- tetragonal Fe4Mn3 (I4/mmm, no. 139): DFT (r2SCAN) near-Fermi-level density of states (DOS, window half-width ≈ 0.2 eV) 0.771 states/eV per atom, spin polarisation in the vicinity of the Fermi level 44.57 %, largest local magnetic moment (spin contribution) 2.521 μ_B
- trigonal In2AgAuNi (P3m1, no. 156): MS0 near-Fermi-level density of states (DOS, window half-width ≈ 0.2 eV) 0.474 states/eV per atom
- orthorhombic Mn2B2Si (Cmmm, no. 65): DFT-PBEsol near-Fermi-level density of states (DOS, window half-width ≈ 0.2 eV) 0.527 states/eV per atom
- trigonal GaBr2 (P-3m1, no. 164): DFT (r2SCAN) near-Fermi-level density of states (DOS, window half-width ≈ 0.2 eV) 0.738 states/eV per atom, average Fermi velocity 3.074 10⁵ m/s